DFT results

[DFT-PBEsol] GePH6F, 2D sheet (remark: doubtful): average of the 3 shortest interatomic distances from the Ge site = 1.549 Å
[PW91] zinc-blende CdTe in F-43m, +1.6% uniaxial strain along [001], other dimensions held: strain-induced change in total energy = 1.436 meV/atom, uniaxial stress σ (positive in tension) = 0.759 GPa
[DFT (LDA)] GaPbTe in R-3m: calculated band gap = 0.00 eV
[DFT (LDA)] Zr5CN4 in C2/m, monoclinic: average DOS within approximately ±0.2 eV of the Fermi level = 0.300 states/eV per atom